| formula | system | method | remark | result |
|---|---|---|---|---|
| three-step thermal Mo ALD on Mo(111) (molybdocene dihydride, then O₃, then H₂) | doses: 10 Pa for 2 s then 100 Pa for 10 s then 100 Pa for 10 s, with 5 s purges | a mean-field microkinetic model on r²SCAN+rVV10//rev-vdW-DF2 (worse than guessing on published processes) | this model missed its lab check; the precursor already loosens a ligand as it lands; the model has no sink for the precursor's carbon, so any that stays limits growth; saturation is unsure, as dense layers rebuild the surface; self-limited growth | net Mo growth per cycle (400 °C) 1.6 atoms/nm² |
| MoF₅/SiH₃N(CH₃)₂ thermal ALD process for MoSi₂ on Si-terminated hexagonal MoSi₂(101̄1) | doses: 10 Pa for 2 s then 100 Pa for 10 s, with 5 s purges | a mean-field microkinetic model on optB88-vdW//rev-vdW-DF2 (worse than guessing on published processes) | this model missed its lab check; saturation is unsure, as dense layers rebuild the surface; no growth of MoSi2, with solid C favoured; that may be false, as this functional puts deposition too far uphill | net Mo growth per cycle (100 °C) 0.00 atoms/nm²; net Si growth per cycle (100 °C) 0.00 atoms/nm² |